Calculated properties

| compound | space group | system | functional | remark | result |
|---|---|---|---|---|---|
| the Rh vacancy on fcc Rh(100) | - | ideal cut | DFT (PBEsol) | not checked against measurements | formation energy (against the bulk) 0.76 eV |
| F(ads) on bare Au(111), atomic adsorption | - | 0.86 adsorbates per nm² | vdW-DF2 | the same calculation in r2SCAN+rVV10 missed its lab check; the real surface's reconstruction is left out | adsorption energy (negative if bound) -3.14 eV; adsorption energy (against half a free F2 molecule) -2.23 eV |
| F-decorated (10-12)[1-210] symmetric tilt grain boundary in hcp Ru | - | on Ru sites, solute coverage 2.92 atoms/nm² | r2SCAN meta-GGA | - | shortest F-Ru distance 2.09 Å; Bader charge of the F solute -0.69 e; expansion normal to the boundary, relative to the clean one -0.08 Å |
| diamond cubic Si | Fd-3m | Al on Si's site next to interstitial H, charge 0, Cs symmetry, local vibrational mode: the 2nd highest of 2 | r2SCAN meta-GGA | less sure, as it changed much in a smaller cell | harmonic wavenumber 762 cm-1; harmonic wavenumber (D in place of the defect's H) 591 cm-1; harmonic wavenumber (³⁰Si in place of ²⁸Si at a Si 1.51 Å from the defect's H) 760 cm-1 |
| the reaction H2* → 2 H* on Ir(111) precovered with 1.2 (EtCp) per nm² | - | 1.61 nm² cell | optB88-vdW//rev-vdW-DF2 | not checked against measurements | reaction energy (each species adsorbed separately) -0.44 eV |
| Zn-O cleavage step in wet etching of In, Ga, Zn or Sn oxide (e.g. IGZO or ITO) with aqueous HCl (cluster model Zn(OH)(H2O)2-OGa(OH)2(H2O)) | - | 3 extra explicit H2O, [preassociated etchant] = 1 M, via initial coordination of the entering group to the metal | ωB97M-V/C-PCM//B3LYP-D4 | this method missed its lab check; the metal has fewer neighbors than in many solids, so may react far more easily than its film; the metal may hold too few waters; ωB97M-V's barriers on metals are below measured ones; forms with a further bridge, which can be much lower, were left out | Gibbs energy barrier at 25 °C (largest rise from the reactants or any minimum reached first) 21.0 kJ/mol; log10 of the Eyring rate per bond in s⁻¹ (25 °C, 1 mol/L of preassociated etchant) 9.1 |
| freestanding ZrO2 membrane with (101) faces and 6 cation layers, derived from the polar oIII polymorph (Pca2_1) | - | polarization along c, 1 F⁻ adsorbed on the positive surface and 1 O replaced by F on the negative surface per 37 Å² cell | r²SCAN on r²SCAN+rVV10 geometries | not checked against measurements | surface energy (mean of both faces, relative to the crystal and free HF and H2O at 0 K) 0.99 J/m²; energy relative to the bulk monoclinic (P21/c) phase and free HF and H2O at 0 K 433.4 meV per cation; energy of the crystal that it was cut from relative to the bulk monoclinic (P21/c) phase 50.0 meV per cation; energy change from the bare film (per pair of charges put on the faces, taking up HF and giving off H2O, negative if favorable) -3.804 eV; vacuum level at the polarization's positive face minus that at its negative face -0.77 eV |
| gaseous Re(OH)3 | - | name: trihydroxorhenium | ωB97M-V//ωB97X-D3(BJ) | - | Re 5d share of the extra electron's orbital in the relaxed anion 46 %; Re 6s share of the extra electron's orbital in the relaxed anion 45 %; root-mean-square radius of the extra electron's orbital in the relaxed anion 1.9 Å |
| polar orthorhombic (Pca21) ZrO2 with K on 6.25% of the cation sites and compensating vacancies on 4.69% of the O sites | - | fully relaxed Zr30K2O61 supercell, one special quasi-random structure | r2SCAN meta-GGA | a more distorted form of the stress-free polar phase is lower | mean static permittivity (at fixed strain) 25.2; static permittivity along the long axis a (at fixed strain) 22.3; static permittivity along b (at fixed strain) 25.9; static permittivity along the polar axis c (at fixed strain) 27.3 |
| OH-terminated amorphous HfO2 (6.7 OH nm⁻²) | - | bis(ethylcyclopentadienyl)ruthenium adsorbed on a full inhibitor layer of 3-hexyne (bound by hexyne + H* → C6H11*; 2.5 per nm²), at a gas pressure of 10 Pa, in a 1.19 nm² simulation cell | transition-state theory on r²SCAN+rVV10 | not checked against measurements; one patch of a glass that a learned potential made; with estimated vibrations | log10 of the equilibrium fractional coverage by the intact molecule, ignoring reactions (250 °C) -7.7 |
| anatase TiO2 with 1 B for Ti and 1 Ta for Ti in 8 formula units | - | lowest arrangement found, stress-free, space group P1, the ideal anatase cell's axes a ≤ b | r²SCAN+rVV10 | this method missed its lab check; the cell is polar, so this may be a frozen ferroelectric's response | soft-mode frequency along a 127 cm-1; soft-mode frequency along b 259 cm-1; soft-mode frequency along c 282 cm-1; soft-mode share of the ionic permittivity along a 0.14; soft-mode share of the ionic permittivity along b 0.20; soft-mode share of the ionic permittivity along c 0.16 |
| reaction H2O2 + GaCl2(NH2)(H2O) → GaCl2(ONH2)(H2O) + H2O in aqueous solution | - | 1 molar in pure water, molecules treated as undissociated, explicit solvent omitted | DLPNO-CCSD(T)/CBS//B3LYP-D4 plus ωB97M-V/SMD solvation | checked against only a few measurements | Gibbs energy of reaction at 25 °C -77.0 kJ/mol |
| Fe–W pair (neutral atoms, isolated) | - | vs. E_cm, classical scattering on the repulsive part of V(r), lowest state found | scalar-relativistic LDA | not checked against measurements | momentum-transfer cross section (at 100 eV) 3.78 Å²; momentum-transfer cross section (at 300 eV) 2.56 Å²; momentum-transfer cross section (at 1000 eV) 1.52 Å²; momentum-transfer cross section (at 3000 eV) 0.852 Å² |
| α-Al2O3 | R-3c | Ge on Al's site next to a vacancy of Al, charge 0, spin 1, about C1 symmetry, nucleus: O with 3 Al at 1.77 to 1.85 Å, 3.11 Å from the atom with the most spin | r²SCAN on HSE06 geometries | the ground state is unsure; in a test radical the isotropic part was over 25% off the all-electron value | isotropic ¹⁷O hyperfine coupling a -12.0 MHz; axial ¹⁷O hyperfine coupling b (A∥ = a + 2b) -10.2 MHz |
| W (tungsten) | Im-3m | Cd on W's site at the top of the slip by 1/2[1-11] on (110) | r2SCAN meta-GGA | - | Bader charge of Cd (on the site nearest the fault plane) -0.17 e; distance from Cd to its nearest atom (on the site nearest the fault plane) 2.793 Å; Bader charge of Cd (far from the fault) -0.12 e; distance from Cd to its nearest atom (far from the fault) 2.801 Å; relaxation volume (far from the fault) 2.6 Å³ |
| the gas-phase reaction AsH2Cl → AsH + HCl | - | - | PBE0-D3(BJ) | not checked against measurements | reaction enthalpy at 298 K 171.3 kJ/mol; reaction entropy at 298 K and 1 bar 126 J/(mol K) |
| reaction Mo(PhEt)2(g) + 8 N2H4(g) → Mo(s) + 16 HCN(g) + 18 H2(g) | - | PhEt: ethylbenzene | ωB97M(2) with measured sublimation enthalpies | the same calculation in ωB97M-V missed its lab check | reaction enthalpy at 298 K 12.93 eV |
| amorphous indium gallium zinc oxide with an atomic ratio of In:Ga:Zn = 1:2:1 | - | O atom (bonded to 2 In and 2 Zn; 3.88 Å from the defect) at interstitial H (charge -1; as a hydroxyl; nearest metals Ga at 2.3 Å, In at 2.5 Å, Ga at 2.6 Å, In at 2.8 Å and Ga at 2.9 Å) | LAK on r²SCAN geometries | such values missed their lab check; a learned potential made the glass; it may ionize in a larger cell; metals trap two of the electrons, and in HSE06 such forms are almost never as stable as charge +1; includes a lasting rearrangement of the glass | quadrupole coupling C_Q of ¹⁷O 1.66 MHz |
| a 4-layer stack of InSe in AbbA BaaB AbbA BaaB stacking | - | sites lettered from the bottom, anions in capitals | r²SCAN+rVV10 | - | lattice constant (fixed at the lone layer's) 4.005 Å |
| TiSi2 (titanium disilicide) | Fddd | C54 phase, b < a < c, (001)[010] shear, all other stress components relaxed | r2SCAN meta-GGA | - | true shear stress (at 21% shear strain) 20.9 GPa |
| O vacancy in the vicinity of the a-InGaZnO4/a-Al2O3 interface | - | 5.1 Å into the amorphous Al2O3 from interface 1, total charge +2, reaction: H in the O vacancy + H on a nearby anion → the vacancy + H2 | HISS + transition-state theory with a kT/h prefactor | one path at one site in one model; not checked against measurements | log10 of the zero-point-corrected forward rate per second (at 125 °C) -8.5; log10 of the zero-point-corrected forward rate per second (at 400 °C) 0.4; log10 of the zero-point-corrected reverse rate per second (at 125 °C) 6.6; log10 of the zero-point-corrected reverse rate per second (at 400 °C) 9.4 |
| reaction Al(hfac)(CH3)2* → Al(CH3)2* + hfac* on Al-terminated θ-CuAl2(001) | - | hfac: hexafluoroacetylacetonate | harmonic transition-state theory on RPBE//rev-vdW-DF2 | - | log10 of the forward rate constant in s⁻¹ (200 °C) 4.5; log10 of the forward rate constant in s⁻¹ (300 °C) 6.0; log10 of the forward rate constant in s⁻¹ (400 °C) 7.1; log10 of the reaction probability per collision from the gas (300 °C) -9.1 |
| gas-phase reaction BiH2(OMe) → BiH + MeOH | - | - | r²SCAN-D4//PBE0-D3(BJ) | not checked against measurements; the products need a change of spin | activation enthalpy at 298 K (one step) 140.6 kJ/mol |
| a regular In-O bond near the interface of amorphous Al2O3 on amorphous InGaZn4O7 | - | 2.0 Å into the amorphous InGaZn4O7 from interface 2, total charge 0, reaction: In-O + H2O → In-OH + H-O | RPBE | one path at one site in one model; not checked against measurements | reaction energy (final less initial state) 0.45 eV |